[transition-state theory on optB88-vdW//r2SCAN+rVV10] bare W(110), (cyclopentadienyl)trimethoxohafnium adsorbed, 1.13 nm² cell, gas at 10 Pa (remark: not checked against measurements): log₁₀ of the equilibrium fractional surface coverage of the undissociated molecule at 250 °C, reactions excluded = 0.0
[transition-state theory on r2SCAN+rVV10] a-SiO2 (4.1 OH/nm²), HfCl4 adsorbed on a full inhibitor layer of (3-aminopropyl)triethoxysilane (bound by APTES + H* → SiC7H18NO2* + C2H6O; 1.4 per nm²), less one molecule per cell,, 1.45 nm² surface unit cell, gas-phase pressure of 10 Pa (remark: not checked against measurements; one patch of a glass that a learned potential made; the slab has a lower form; with estimated vibrations): log₁₀ of the equilibrium fractional surface coverage of the undissociated molecule at 250 °C, reactions excluded = 0.0
[transition-state theory on rev-vdW-DF2//r2SCAN+rVV10] pristine Ru(0001), RuO4 adsorbed on a full inhibitor layer of N,N-dimethylaniline (bound by PhNMe2 → C8H10N* + ½ H2; 1.9 per nm²), less one molecule per cell,, 1.57 nm² surface unit cell, gas-phase pressure of 10 Pa (remark: not checked against measurements; with estimated vibrations): log₁₀ of the equilibrium fractional surface coverage of the undissociated molecule at 250 °C, reactions excluded = 0.0
[transition-state theory on HSE06-D3(BJ)//r2SCAN+rVV10] a-TiO2 (4.1 OH/nm²), TiCl4 adsorbed on a full inhibitor layer of butanethiol (bound by BuSH + OH* → C4H9S* + H2O; 2.7 per nm²), 1.46 nm² surface unit cell, gas-phase pressure of 10 Pa (remark: not checked against measurements; one patch of a glass that a learned potential made; with estimated vibrations): log₁₀ of the equilibrium fractional surface coverage of the undissociated molecule at 250 °C, reactions excluded = 0.0